compound  case  method  remark  result
Mo(CH$_2$CHCH)* → Mo* + CH$_2$CHCH* on the Mo(110) surface  -  optB88-vdW//rev-vdW-DF2  this method puts whole depositions too far uphill  ΔE of reaction with adsorbates at infinite separation -0.29 eV
bare ruthenium(0001)  reaction OctSH → C8H17S* + H* (by C-H scission; OctSH = 1-octanethiol), supercell area of 1.57 nm²  rev-vdW-DF2//r²SCAN+rVV10  not checked against measurements  reaction energy with the products still adsorbed and the surface annealed, referenced to the separated reactants -2.37 eV